1. Sn2Mg2Sr (I4/mmm, #139): rev-vdW-DF2 ΔE_f -0.40 eV per atom